Simulation summary

1. monoclinic zirconium trisulfide in P21/m, 2D sheet, 1 ML: HSE06@PBE ionization energy 6.50 eV
2. monoclinic PtPd3Sb in C2/m: DFT-PBEsol D(E) averaged from about 0.4 eV below to about 0.4 eV above E_F 0.643 states/eV per atom
3. L12 NbRu3, Gd_Nb defect, 1 out of 8: BEEF-vdW D(E) averaged from about 0.4 eV below to about 0.4 eV above E_F 1.154 states/eV per atom, degree of spin polarisation around E_F 0.84 %, total magnetization of the cell 6.91 Bohr magnetons, highest spin moment of any atom 6.754 Bohr magnetons
4. orthorhombic W2MoVO8(010) surface in Cmmm, 3.4 Å thick layer: WC D(E) averaged from about 0.2 eV below to about 0.2 eV above E_F 0.626 states/eV per atom, highest spin moment of any atom 2.653 Bohr magnetons
5. orthorhombic Ni3Cu2Ga in Cmmm: r2SCAN+rVV10 D(E) averaged from about 0.4 eV below to about 0.4 eV above E_F 0.649 states/eV per atom
6. Hf4TaNb2C7 in Cm: SCAN (remark: doubtful: it includes the strain energy of another functional's geometry) ΔH_f -0.94 eV per atom
7. triclinic ordered Y3GeSe1.5S0.5 in P-1, S_Ge[0] defect, 36-atom cell, μ_i = μ_i(pure element): DFT-HSE06 (remark: doubtful: it includes the strain energy of another functional's geometry) defect formation energy -1.95 eV
8. inverse perovskite Sc3InN, Be_In defect, 1 out of 8: DFT-HSE06 D(E) averaged from about 0.4 eV below to about 0.4 eV above E_F 0.361 states/eV per atom
9. Bi2CuO4 in I4/mmm, (100) surface, 9.8 Å film: HISS (remark: doubtful: it includes the strain energy of another functional's geometry) γ_surf 0.65 J m-2
10. rhombohedral AuCrTe2(11-20) surface in R-3m, 5.9 Å thick layer: DFT-PBEsol D(E) averaged from about 0.2 eV below to about 0.2 eV above E_F 0.322 states/eV per atom, degree of spin polarisation around E_F 89.26 %, highest spin moment of any atom 3.297 Bohr magnetons
11. monoclinic La2ScInO6(010) surface in P21/c, 11.3 Å thick layer: DFT-PBEsol ionization energy 5.53 eV
12. monoclinic silver sulfite in P21/c, Sb_S defect, 1 out of 8: DFT-r2SCAN unit cell dimension a 4.607 Å, length of lattice vector b 7.978 Å, cell parameter along the c axis 10.43 Å, average bond length at the dopant site (3 nearest neighbors) 1.934 Å, volume change per atom 1.327 %